| compound | space group | theory | result |
|---|---|---|---|
| CoHfBC | No. 129 | r2SCAN | elastic constant C11 424 GPa; elastic constant C12 181 GPa; elastic constant C13 152 GPa; elastic constant C33 451 GPa; elastic constant C44 114 GPa; elastic constant C66 200 GPa |
| Mg3PdIn | C2/m | r2SCAN | average partial charge on magnesium by Bader partitioning 1.45 e; average partial charge on palladium by Bader partitioning -2.59 e; average partial charge on indium by Bader partitioning -1.76 e |
| Y3CuAu2 | P-3m1 | r2SCAN | number of electrons in occupied 4d states per Y atom 2.2; band center ε_4d − EF of occupied Y states -2.39 eV; number of electrons in occupied 3d states per Cu atom 9.7; band center ε_3d − EF of occupied Cu states -2.97 eV; number of electrons in occupied 5d states per Au atom 9.6; band center ε_5d − EF of occupied Au states -5.14 eV |
| C7H9NO3 | No. 14 | r2SCAN+rVV10 | first-neighbor distance r(H–O) 1.01 Å; first-neighbor distance r(H–N) 1.02 Å; first-neighbor distance r(C–H) 1.08 Å; first-neighbor distance r(C–O) 1.25 Å; smallest carbon–carbon separation d_min 1.38 Å |
| Ga2ZnAu8 | No. 2 | r2SCAN | ωp 5.77 eV; rms Fermi velocity ⟨v_F²⟩^(1/2) 10.0 ×10⁵ m/s; ρ0 × λ 15.6 ×10⁻¹⁶ Ω m²; ħω_p,min 5.42 eV; Drude plasma energy (maximum over directions) 6.03 eV; ρλ along the most favorable axis 14.6 ×10⁻¹⁶ Ω m² |
| Nd2BaS4 | No. 62 | r2SCAN+rVV10 | number of electrons in occupied 5p states per Ba atom 6.0; barium 5p band centre (filled states only, valence band top at zero) -11.93 eV; number of electrons in occupied 5d states per Nd atom 1.8; number of electrons in occupied 3p states per S atom 4.9; sulfur 3p band centre (filled states only, valence band top at zero) -1.63 eV |
| Sc8PtAg2 | C2/m | r2SCAN | mean Bader atomic volume of scandium 14.8 Å3; mean Bader atomic volume of platinum 42.9 Å3; mean Bader atomic volume of silver 39.0 Å3 |
| Ga3PdZr2 | No. 8 | r2SCAN | first-neighbor distance r(Pd–Ga) 2.47 Å; smallest gallium–gallium separation d_min 2.52 Å; first-neighbor distance r(Zr–Ga) 2.91 Å; first-neighbor distance r(Zr–Pd) 2.91 Å |